rutile HfO2, temperature: 300, grain: 20 by Boltzmann equation in the hybrid HSE06 -> average lattice thermal conductivity at 300 K from the Boltzmann transport equation (HSE06) 27.76 W/mK, LTC in the most thermally resistive direction at 300 K from the phonon Boltzmann equation at the HSE06 level 23.45 W/mK, highest-to-lowest directional ratio of lattice thermal conductivity κ_l at 300 K obtained by solving the BTE with HSE06 1.55, average phonon broadening relative to mode frequency at 300 K from the BTE with the HSE06 hybrid functional 1.36 %, relative weight of the Wigner coherence term in κ_lat at 300 K (BTE with the HSE06 hybrid functional) 0.76 %, orientation-averaged phonon thermal conductivity at 300 K for a crystallite size of 20 nm, calculated with the HSE06 hybrid functional 9 W/mK [experiment: HfO2 (phase not stated): thermal conductivity = 1.1 W/(m K) (298 K)]
LiCu2VS4 (P-42m, no. 111), temperature: 300 by Boltzmann equation in the hybrid HSE06 -> average lattice thermal conductivity at 300 K from the Boltzmann transport equation (HSE06) 6.44 W/mK, HSE06 lattice thermal conductivity along the least conductive direction at 300 K 3.60 W/mK, κ_L,max/κ_L,min (HSE06, 300 K) 2.2, mode-averaged phonon linewidth normalized by frequency at 300 K with the HSE06 hybrid functional 2.3 %, relative weight of the Wigner coherence term in κ_lat at 300 K (BTE with the HSE06 hybrid functional) 1.37 %
CsYZnTe3 (Cmcm, no. 63), temperature: 300 by Boltzmann equation in the hybrid HSE06 -> average lattice thermal conductivity at 300 K from the Boltzmann transport equation (HSE06) 0.82 W/mK, LTC in the most thermally resistive direction at 300 K from the phonon Boltzmann equation at the HSE06 level 0.31 W/mK, highest-to-lowest directional ratio of lattice thermal conductivity κ_l at 300 K obtained by solving the BTE with HSE06 4.31, average phonon broadening relative to mode frequency at 300 K from the BTE with the HSE06 hybrid functional 3.13 %, relative weight of the Wigner coherence term in κ_lat at 300 K (BTE with the HSE06 hybrid functional) 10.45 %
TmCuZnS3 (R3m, no. 160), temperature: 300 by Boltzmann equation in the hybrid HSE06 -> average lattice thermal conductivity at 300 K from the Boltzmann transport equation (HSE06) 4.35 W/mK, LTC in the most thermally resistive direction at 300 K from the phonon Boltzmann equation at the HSE06 level 3.26 W/mK, highest-to-lowest directional ratio of lattice thermal conductivity κ_l at 300 K obtained by solving the BTE with HSE06 1.50, average phonon broadening relative to mode frequency at 300 K from the BTE with the HSE06 hybrid functional 3.45 %, relative weight of the Wigner coherence term in κ_lat at 300 K (BTE with the HSE06 hybrid functional) 3.59 %
LiAlW2Si3N8 (Pm), temperature: 300 by Boltzmann equation in the hybrid HSE06 -> average lattice thermal conductivity at 300 K from the Boltzmann transport equation (HSE06) 107.54 W/mK, LTC in the most thermally resistive direction at 300 K from the phonon Boltzmann equation at the HSE06 level 3.97 W/mK, highest-to-lowest directional ratio of lattice thermal conductivity κ_l at 300 K obtained by solving the BTE with HSE06 42.76, average phonon broadening relative to mode frequency at 300 K from the BTE with the HSE06 hybrid functional 0.34 %, relative weight of the Wigner coherence term in κ_lat at 300 K (BTE with the HSE06 hybrid functional) 0.19 %
WO2 (Fm-3m), temperature: 300 by Boltzmann equation in the hybrid HSE06 (remark: without scattering by spins) -> average lattice thermal conductivity at 300 K from the Boltzmann transport equation (HSE06) 43.86 W/mK, LTC in the most thermally resistive direction at 300 K from the phonon Boltzmann equation at the HSE06 level 43.86 W/mK, highest-to-lowest directional ratio of lattice thermal conductivity κ_l at 300 K obtained by solving the BTE with HSE06 1.00
Bi4Ti3O12 (I-43d, no. 220), temperature: 300 by Boltzmann equation in the hybrid HSE06 -> average lattice thermal conductivity at 300 K from the Boltzmann transport equation (HSE06) 1.56 W/mK, LTC in the most thermally resistive direction at 300 K from the phonon Boltzmann equation at the HSE06 level 1.56 W/mK, highest-to-lowest directional ratio of lattice thermal conductivity κ_l at 300 K obtained by solving the BTE with HSE06 1.00, mode-averaged phonon linewidth normalized by frequency at 300 K with the HSE06 hybrid functional 3.2 %, relative weight of the Wigner coherence term in κ_lat at 300 K (BTE with the HSE06 hybrid functional) 30.70 %
Zn2SiS2 (Imm2, no. 44), temperature: 300 by Boltzmann equation in the hybrid HSE06 -> average lattice thermal conductivity at 300 K from the Boltzmann transport equation (HSE06) 11.43 W/mK, LTC in the most thermally resistive direction at 300 K from the phonon Boltzmann equation at the HSE06 level 9.85 W/mK, highest-to-lowest directional ratio of lattice thermal conductivity κ_l at 300 K obtained by solving the BTE with HSE06 1.26, average phonon broadening relative to mode frequency at 300 K from the BTE with the HSE06 hybrid functional 1.65 %, relative weight of the Wigner coherence term in κ_lat at 300 K (BTE with the HSE06 hybrid functional) 1.45 %